Calculated properties

Sc3In3Sn2GeAl3 (P-1) by r2SCAN → mean interatomic distance between germanium and its 12 nearest neighbouring atoms 3.058 Å